formula & symmetry & case & functional & remark & result \\
\hline
D022 Pt$_{3}$V & I4/mmm & -2.4% biaxial strain in the (001) plane & SevenNet-0 (machine-learned potential) & - & energy relative to the unstrained cell 12.68 meV/atom; mean in-plane stress, positive in tension -5.853 GPa \\
monoclinic SrSbO$_{3}$ & C2/m & - & PBEsol & doubtful & hole mass (harmonic mean over directions) 0.838 m_e \\
orthorhombic zirconium titanium aluminum arsenide ZrTi$_{5}$AlAs$_{2}$ & Amm2 & - & PET-MAD-S 1.6 (machine-learned potential) & - & energy of formation -0.67 eV per atom \\
orthorhombic ordered MnS$_{0.25}$Se$_{0.75}$ & Amm2 & - & PET-OMat-S (machine-learned potential) & not the ground state & shear modulus (Hill average) 19.66 GPa; Young's modulus (Hill average) 51.67 GPa; Poisson's ratio (Hill average) 0.314; longitudinal speed of sound in a polycrystal 4.243 km/s; transverse speed of sound in a polycrystal 2.208 km/s; elastic Debye temperature 251.1 K \\
trigonal PtNa$_{2}$C$_{6}$N$_{6}$ & P$\bar{3}$1m & +1% biaxial strain in the (0001) plane & HSE06 & - & theoretical band gap 7.27 eV \\
rhombohedral ordered In$_{0.25}$Ga$_{0.75}$N & R3m & +1.5% shear strain between [0001] and [1-100] & r²SCAN & - & mean electron mass 0.12 electron masses \\
tetragonal Y$_{2}$SeO$_{6}$ & I$\bar{4}$2m & -3% biaxial strain in the (110) plane & PBEsol & - & mean electron mass 0.74 electron masses \\
molybdenum telluride MoTe$_{2}$ & - & two-dimensional crystal, +1.6% biaxial strain in its plane & r²SCAN & - & density of states within about 0.2 eV of the Fermi level 0.141 states/eV per atom; energy relative to the unstrained cell 6.658 meV/atom; mean in-plane stress, positive in tension 1.839 N/m \\